First-principles data

compound; system; functional; remark; effective coordination number averaged over Ba sites; mean Ba bond distance [Å]; mean net atomic charge of Ba from Bader analysis [e]; nearest oxygen vacancy–barium distance [Å]; average bond vector change in regions remote from the dopants [Å]
a free-standing (101) film of 6 cation layers cut from tetragonal (P42/nmc) ZrO2; indexed on a 3.6 × 3.6 × 5.2 Å cell, bare, doped with 1 Ba for Zr and 1 O vacancy per 45 Å² cell, dopants in the middle layers; r²SCAN+rVV10; "not checked against measurements; includes the doped film's leaving its phase"; 8.2; 2.615; 1.54; 1.86; 0.25